Relaxed structures from a DFT study of the aqueous cleavage of the Si-N bond of Si(OH)3-NHSiH3 (a cluster model of silicon nitride) by acid hydrolysis with H3O⁺; no further explicit waters

They can include metastable forms and fragments. Learned potentials proposed many of the starting structures.

The reactants' complex (10 H, 1 N, 4 O and 2 Si atoms, charge +1, singlet), relaxed in B3LYP-D4 in a continuum of water:
17
pbc="F F F"
O -1.385 1.162 -0.479
Si -1.221 -0.248 0.294
O -2.631 -1.033 0.387
O -0.435 -0.256 1.687
N -0.185 -1.133 -0.937
Si 1.135 -0.172 -1.821
O 1.677 1.194 2.216
H -1.869 1.912 -0.098
H -2.761 -1.773 1.001
H 0.373 0.317 1.872
H -0.806 -1.559 -1.646
H 0.431 0.6 -2.856
H 2.044 -1.193 -2.374
H 1.768 0.661 -0.786
H 1.449 2.054 2.606
H 2.165 1.413 1.405
H 0.25 -1.946 -0.471

The products' complex (10 H, 1 N, 4 O and 2 Si atoms, charge +1, singlet), relaxed in B3LYP-D4 in a continuum of water:
17
pbc="F F F"
O -1.234 2.747 1.387
Si -1.115 1.291 0.666
O -0.104 0.243 1.406
O -2.67 0.805 0.621
N 1.55 -0.671 -1.149
Si 0.917 -2.18 -0.293
O -0.396 1.344 -0.809
H -0.429 3.259 1.559
H -0.302 -0.078 2.298
H -2.881 -0.057 0.23
H 1.701 -0.832 -2.155
H -0.549 -2.12 -0.409
H 1.493 -3.299 -1.064
H 1.429 -2.135 1.084
H 0.888 0.137 -1.076
H -0.752 1.896 -1.522
H 2.454 -0.352 -0.772

An intermediate (10 H, 1 N, 4 O and 2 Si atoms, charge +1, singlet), relaxed in B3LYP-D4 in a continuum of water:
17
pbc="F F F"
O 0.597 -1.254 -0.501
Si 0.329 0.354 -0.331
O 0.679 1.108 1.08
O -0.109 1.245 -1.637
N -1.47 0.068 0.174
Si -1.813 -1.295 1.345
O 2.339 0.625 -0.847
H 1.495 -1.596 -0.617
H 1.597 1.308 1.313
H 0.581 1.619 -2.203
H -2.025 -0.084 -0.68
H -3.106 -0.964 1.979
H -1.901 -2.526 0.544
H -0.717 -1.319 2.329
H -1.837 0.952 0.555
H 2.705 1.527 -0.823
H 2.657 0.233 -1.68

An intermediate (10 H, 1 N, 4 O and 2 Si atoms, charge +1, singlet), relaxed in B3LYP-D4 in a continuum of water:
17
pbc="F F F"
O -0.35 -0.786 -1.622
Si 0.072 0.6 -0.393
O -1.115 1.523 -1.055
O 1.548 0.652 -1.117
N -0.229 -0.427 0.93
Si -0.421 -2.155 0.997
O 0.511 2.05 0.848
H -1.235 -0.805 -2.031
H -1.463 2.272 -0.549
H 2.231 1.224 -0.739
H -0.287 0.024 1.844
H -0.439 -2.516 2.435
H -1.688 -2.616 0.375
H 0.701 -2.858 0.329
H 0.708 2.936 0.492
H 1.151 1.886 1.565
H 0.305 -1.006 -2.31
